{"compound": "V₂Ti₂CN₃", "space_group": "Cmmm", "method": "DFT (LDA)", "density of states within about 0.2 eV of the Fermi level [states/eV per atom]": 0.518}
{"compound": "CsCl-type InRh", "space_group": "Pm3̄m", "system": "(001)-plane biaxial strain: +3%, cell clamped out of plane", "method": "DFT-PBEsol", "density of states within about 0.2 eV of the Fermi level [states/eV per atom]": 0.564, "mean Fermi velocity [10⁵ m/s]": 3.972, "energy relative to the unstrained cell [meV/atom]": 28.05, "mean in-plane stress, positive in tension [GPa]": 9.119}
{"compound": "MnPtCo3Ni3", "space_group": "Amm2", "method": "BEEF-vdW", "density of states within about 0.2 eV of the Fermi level [states/eV per atom]": 1.089, "spin polarisation near the Fermi level [%]": -42.72, "largest spin moment on one atom [μB]": 3.185}
{"compound": "NiBa₄", "space_group": "Fdd2", "system": "(001)-plane biaxial strain: +1%", "method": "DFT-r2SCAN", "density of states within about 0.2 eV of the Fermi level [states/eV per atom]": 0.820, "energy relative to the unstrained cell [meV/atom]": 0.425, "mean in-plane stress, positive in tension [GPa]": 0.193}